First-principles data

We ran r2SCAN+rVV10 on a rearranged OH-bearing amorphous InGaZnO$_{4}$ surface at an adsorbed HCl coverage of 5.2 nm⁻² (1.16 nm² cell) (remark: a rebuilt layer, which a real surface needn't reach; from a provisional projection; one patch of a glass that a learned potential made) and found that its final-state average ICOHP of the unbroken back bonds to O of surface In atoms having 1 added Cl neighbors is -3.49 eV.